Pd$_{12}$Bi$_{3}$Sb in P4/mmm, No. 123 by r2SCAN => electrons per atom (filled shells, Pd 4d) 9.3, band centre from the Fermi level (filled shells, Pd 4d) -2.97 eV, electrons per atom (filled shells, Bi 6s) 1.7, band centre from the Fermi level (filled shells, Bi 6s) -11.53 eV, electrons per atom (filled shells, Bi 6p) 3.0, band centre from the Fermi level (filled shells, Bi 6p) -4.67 eV
C$_{4}$H$_{16}$I$_{4}$N$_{2}$O$_{2}$Sn in P2$_{1}$/c, No. 14 by r2SCAN+rVV10 => electrons per atom (filled shells, Sn 5p) 1.4, band centre from the valence band top (filled shells, Sn 5p) -3.33 eV, electrons per atom (filled shells, C 2p) 2.7, band centre from the valence band top (filled shells, C 2p) -6.79 eV, electrons per atom (filled shells, O 2p) 4.5, band centre from the valence band top (filled shells, O 2p) -5.40 eV
ScZn2In in P4/mmm by r2SCAN => electrons per atom (filled shells, In 5p) 3.0, band centre from the Fermi level (filled shells, In 5p) -2.88 eV
Ba6As2NS in P21/c by r2SCAN+rVV10 => electrons per atom (filled shells, N 2p) 4.8, band centre from the Fermi level (filled shells, N 2p) -1.85 eV, electrons per atom (filled shells, S 3p) 5.3, band centre from the Fermi level (filled shells, S 3p) -3.68 eV
NiRhIr6 in P4/mmm by r2SCAN => electrons per atom (filled shells, Ni 3d) 8.7, band centre from the Fermi level (filled shells, Ni 3d) -2.37 eV, electrons per atom (filled shells, Rh 4d) 8.1, band centre from the Fermi level (filled shells, Rh 4d) -3.73 eV, electrons per atom (filled shells, Ir 5d) 7.9, band centre from the Fermi level (filled shells, Ir 5d) -3.76 eV
C$_{21}$H$_{12}$F$_{3}$NO$_{3}$ in P$\bar{1}$, No. 2 by r2SCAN+rVV10 => electrons per atom (filled shells, C 2p) 2.6, band centre from the valence band top (filled shells, C 2p) -5.58 eV, electrons per atom (filled shells, H 1s) 0.7, band centre from the valence band top (filled shells, H 1s) -6.49 eV, electrons per atom (filled shells, O 2p) 4.3, band centre from the valence band top (filled shells, O 2p) -4.90 eV
Rb$_{4}$Ag$_{2}$BiSb in Amm2, No. 38 by r2SCAN+rVV10 => electrons per atom (filled shells, Bi 6p) 4.5, band centre from the valence band top (filled shells, Bi 6p) -0.75 eV, electrons per atom (filled shells, Sb 5s) 1.7, band centre from the valence band top (filled shells, Sb 5s) -8.11 eV, electrons per atom (filled shells, Sb 5p) 4.5, band centre from the valence band top (filled shells, Sb 5p) -0.83 eV
La$_{2}$ScHfP$_{4}$ in P2/m, No. 10 by r2SCAN => electrons per atom (filled shells, P 3p) 3.9, band centre from the Fermi level (filled shells, P 3p) -2.87 eV
C$_{24}$H$_{34}$N$_{2}$O$_{10}$ in P$\bar{1}$, No. 2 by r2SCAN+rVV10 => electrons per atom (filled shells, C 2p) 2.7, band centre from the valence band top (filled shells, C 2p) -5.12 eV, electrons per atom (filled shells, H 1s) 0.6, band centre from the valence band top (filled shells, H 1s) -5.50 eV, electrons per atom (filled shells, O 2p) 4.7, band centre from the valence band top (filled shells, O 2p) -3.66 eV
C14H12BNO8 in P-1 by r2SCAN+rVV10 => electrons per atom (filled shells, O 2p) 4.8, band centre from the valence band top (filled shells, O 2p) -3.15 eV, electrons per atom (filled shells, N 2p) 3.5, band centre from the valence band top (filled shells, N 2p) -5.91 eV
In$_{2}$Cr$_{3}$O$_{8}$ in C2/m, No. 12 by r2SCAN+U => electrons per atom (filled shells, O 2p) 4.9, band centre from the Fermi level (filled shells, O 2p) -3.59 eV
AuVI6 in C2/m by r2SCAN+U+rVV10 => electrons per atom (filled shells, Au 5d) 9.4, band centre from the Fermi level (filled shells, Au 5d) -4.68 eV, electrons per atom (filled shells, V 3d) 3.6, band centre from the Fermi level (filled shells, V 3d) -2.12 eV, electrons per atom (filled shells, I 5p) 5.2, band centre from the Fermi level (filled shells, I 5p) -2.40 eV
Nb$_{2}$Ru$_{3}$Al in Cmmm, No. 65 by r2SCAN => electrons per atom (filled shells, Nb 4d) 4.0, band centre from the Fermi level (filled shells, Nb 4d) -3.70 eV, electrons per atom (filled shells, Ru 4d) 7.3, band centre from the Fermi level (filled shells, Ru 4d) -3.43 eV, electrons per atom (filled shells, Al 3p) 2.2, band centre from the Fermi level (filled shells, Al 3p) -4.08 eV
LaPdGaN in P4/nmm, No. 129 by r2SCAN => electrons per atom (filled shells, La 5d) 1.6, band centre from the Fermi level (filled shells, La 5d) -3.02 eV, electrons per atom (filled shells, La 4f) 0.2, band centre from the Fermi level (filled shells, La 4f) -2.43 eV, electrons per atom (filled shells, Pd 4d) 9.2, band centre from the Fermi level (filled shells, Pd 4d) -3.32 eV
SrGeRuO6 in P-31c by r2SCAN => electrons per atom (filled shells, O 2p) 4.9, band centre from the valence band top (filled shells, O 2p) -2.93 eV
TlBi$_{3}$V$_{2}$O$_{10}$ in P1, No. 1 by r2SCAN => electrons per atom (filled shells, Tl 6s) 1.8, band centre from the valence band top (filled shells, Tl 6s) -2.52 eV, electrons per atom (filled shells, Tl 6p) 0.6, band centre from the valence band top (filled shells, Tl 6p) -2.81 eV, electrons per atom (filled shells, Bi 6s) 1.7, band centre from the valence band top (filled shells, Bi 6s) -8.27 eV
Sr$_{5}$W$_{3}$O$_{14}$ in Cc, No. 9 by r2SCAN => electrons per atom (filled shells, W 5d) 3.0, band centre from the valence band top (filled shells, W 5d) -4.26 eV, electrons per atom (filled shells, O 2p) 5.0, band centre from the valence band top (filled shells, O 2p) -2.21 eV
K$_{2}$GeO$_{2}$ in P$\bar{1}$, No. 2 by r2SCAN => electrons per atom (filled shells, K 3p) 5.9, band centre from the valence band top (filled shells, K 3p) -14.07 eV, electrons per atom (filled shells, Ge 4s) 1.2, band centre from the valence band top (filled shells, Ge 4s) -5.92 eV, electrons per atom (filled shells, Ge 4p) 1.5, band centre from the valence band top (filled shells, Ge 4p) -3.16 eV
Ca$_{3}$Fe$_{2}$Ge$_{7}$ in Cmmm, No. 65 by r2SCAN => electrons per atom (filled shells, Fe 3d) 6.9, band centre from the Fermi level (filled shells, Fe 3d) -2.47 eV, electrons per atom (filled shells, Ge 4s) 1.6, band centre from the Fermi level (filled shells, Ge 4s) -8.50 eV, electrons per atom (filled shells, Ge 4p) 3.0, band centre from the Fermi level (filled shells, Ge 4p) -2.94 eV
BaMgInGe$_{2}$ in I$\bar{4}$m2, No. 119 by r2SCAN => electrons per atom (filled shells, Ge 4s) 1.6, band centre from the Fermi level (filled shells, Ge 4s) -8.11 eV, electrons per atom (filled shells, Ge 4p) 3.4, band centre from the Fermi level (filled shells, Ge 4p) -2.47 eV
FeNi12In3 in P4/mmm by r2SCAN => electrons per atom (filled shells, In 5p) 2.5, band centre from the Fermi level (filled shells, In 5p) -4.09 eV
MoCoGe in Pnma, No. 62 by r2SCAN => electrons per atom (filled shells, Mo 4d) 5.4, band centre from the Fermi level (filled shells, Mo 4d) -2.76 eV, electrons per atom (filled shells, Co 3d) 7.9, band centre from the Fermi level (filled shells, Co 3d) -2.09 eV, electrons per atom (filled shells, Ge 4s) 1.3, band centre from the Fermi level (filled shells, Ge 4s) -10.16 eV
K6U5V2O23 in P21/c by r2SCAN => electrons per atom (filled shells, K 3p) 6.0, band centre from the valence band top (filled shells, K 3p) -11.65 eV, electrons per atom (filled shells, U 6d) 1.7, band centre from the valence band top (filled shells, U 6d) -3.45 eV, electrons per atom (filled shells, U 5f) 2.5, band centre from the valence band top (filled shells, U 5f) -2.01 eV
Na3Li3Mn2C2O14P2 in P1, triclinic by r2SCAN+U => electrons per atom (filled shells, Mn 3d) 5.2, band centre from the valence band top (filled shells, Mn 3d) -2.29 eV, electrons per atom (filled shells, C 2p) 1.4, band centre from the valence band top (filled shells, C 2p) -6.88 eV, electrons per atom (filled shells, P 3p) 1.1, band centre from the valence band top (filled shells, P 3p) -6.35 eV